First-principles data

crystal; symmetry; system; measured; functional; remark; specific surface energy [J/m^2]
beta-RbSiH3 (001) surface; -; film 13.2 angstroms in thickness; -; DFT-HSE06; -; 0.16
InGaS2; C2/c; (001) surface, 11.9 Å film; -; PET-OMAD-S (machine-learned potential); -; 0.46
bct Sn (101) surface; No. 139; film 7.7 angstroms in thickness; Sn (phase not stated): mean surface energy 0.685 J/m² (at high temperature, zero creep); DFT (LDA); doubtful: it includes the strain energy of another functional's geometry; 0.48
Sc4Bi2O (100) surface; No. 139; film 8.6 angstroms in thickness; -; MACE-MPA-0 (machine-learned potential); -; 0.77